First-principles data

Hf2Ta2C3 in P-1, neutral C interstitial, 35-atom cell
functional: HSE12s
mean density of states in a window of roughly ±0.4 eV centred on E_F: 0.224 states/eV per atom

trigonal YScCu in P31m, #157, neutral v_Sc defect, 27 atoms per supercell
functional: r2SCAN+D3(BJ)
mean density of states in a window of roughly ±0.4 eV centred on E_F: 0.830 states/eV per atom

triclinic ordered SnS₁.₅Se₀.₅ in P1̄, #2, sheet, 2 layers thick
functional: HSE06+D3
electron effective mass: 0.34 mₑ

monoclinic FeC₆N₆H₈O₂ in C2/m, #12, S_N defect (next to 2 C), 1 out of 12
functional: MGGAC
theoretical maximum bandgap in the neighbourhood of the Fermi energy: 0.599 eV
theoretical gap between the highest occupied and lowest unoccupied levels: 0.039 eV